(110) surface of ZnF₂ with one extra ZnF₂ unit, ligand transfer F* + Hhfac → hfac* + HF, which hands hfac to the added Zn atom (originally bonded to 5 F), 1.65 nm² supercell; r²SCAN+rVV10; new O–Zn bond length in the product: 1.93 Å